Simulation summary

* Cu<sub>6</sub>PtO<sub>8</sub> (Immm): r2SCAN density 6.72 g/cm³, decomposition energy ΔE<sub>d</sub> (compound minus competing phases) 95 meV atom⁻¹, atomisation energy per atom 4.10 eV/atom, density of states at the Fermi level 0.20 per eV per atom
* Be<sub>2</sub>TeSe (Cmmm): r2SCAN+rVV10 density 4.53 g/cm³, decomposition energy ΔE<sub>d</sub> (compound minus competing phases) 94 meV atom⁻¹, atomisation energy per atom 3.85 eV/atom
* Hf2Co (Fd-3m): r2SCAN density 12.91 g/cm³, atomisation energy per atom 6.01 eV/atom, density of states at the Fermi level 0.802 per eV per atom
* CsXe34I (P-6m2): rev-vdW-DF2 density 3.77 g/cm³, decomposition energy ΔE<sub>d</sub> (compound minus competing phases) 59 meV atom⁻¹
* Nd<sub>3</sub>AsSe<sub>3</sub> (I4<sub>1</sub>32): r2SCAN+rVV10 density 5.78 g/cm³, decomposition energy ΔE<sub>d</sub> (compound minus competing phases) 71 meV atom⁻¹
* CuAl3PN5 (P21): r2SCAN density 4.04 g/cm³, decomposition energy ΔE<sub>d</sub> (compound minus competing phases) 16 meV atom⁻¹, atomisation energy per atom 5.31 eV/atom
* MgSnP<sub>2</sub> (P-4m2): r2SCAN+rVV10 density 3.45 g/cm³, decomposition energy ΔE<sub>d</sub> (compound minus competing phases) 18 meV atom⁻¹, atomisation energy per atom 3.48 eV/atom
* Ag6Mn5AuF36 (P-1): r2SCAN+U density 4.79 g/cm³, decomposition energy ΔE<sub>d</sub> (compound minus competing phases) 9 meV atom⁻¹
* HfZnSi (Pnma): r2SCAN density 9.50 g/cm³, decomposition energy ΔE<sub>d</sub> (compound minus competing phases) 67 meV atom⁻¹, atomisation energy per atom 4.67 eV/atom, density of states at the Fermi level 0.15 per eV per atom
* CaMgSn<sub>2</sub>S<sub>4</sub> (R-3m): r2SCAN+rVV10 density 3.97 g/cm³, atomisation energy per atom 4.10 eV/atom
* TiTaW<sub>3</sub>Cd (P4/nmm): PBEsol density 14.76 g/cm³, decomposition energy ΔE<sub>d</sub> (compound minus competing phases) 31 meV atom⁻¹, density of states at the Fermi level 0.55 per eV per atom
* ZnBeS<sub>2</sub> (Pmc2<sub>1</sub>): r2SCAN density 3.41 g/cm³, decomposition energy ΔE<sub>d</sub> (compound minus competing phases) 26 meV atom⁻¹, atomisation energy per atom 3.87 eV/atom
* CdBeTe<sub>2</sub> (P-42c): r2SCAN+rVV10 density 5.60 g/cm³, decomposition energy ΔE<sub>d</sub> (compound minus competing phases) 39 meV atom⁻¹, atomisation energy per atom 3.01 eV/atom
* MgAuTe2 (P-3m1): r2SCAN+rVV10 density 6.66 g/cm³, decomposition energy ΔE<sub>d</sub> (compound minus competing phases) 232 meV atom⁻¹, atomisation energy per atom 2.98 eV/atom, density of states at the Fermi level 0.54 per eV per atom
* Bi<sub>31</sub>MoAs<sub>16</sub>S<sub>31</sub>Cl (Pm): r2SCAN+rVV10 density 7.13 g/cm³, decomposition energy ΔE<sub>d</sub> (compound minus competing phases) 48 meV atom⁻¹, atomisation energy per atom 3.18 eV/atom
* Mg<sub>2</sub>Zn<sub>3</sub>TeS<sub>4</sub> (P1): r2SCAN density 3.70 g/cm³, decomposition energy ΔE<sub>d</sub> (compound minus competing phases) 53 meV atom⁻¹, atomisation energy per atom 3.31 eV/atom